Calculated properties

Q: What does the study of adsorption in HSE06 (starting from r2SCAN's structures) give for the (101) facet of β-barium tetraborate?
A: The adsorption energy of NH3 by HSE06 is -0.79 eV.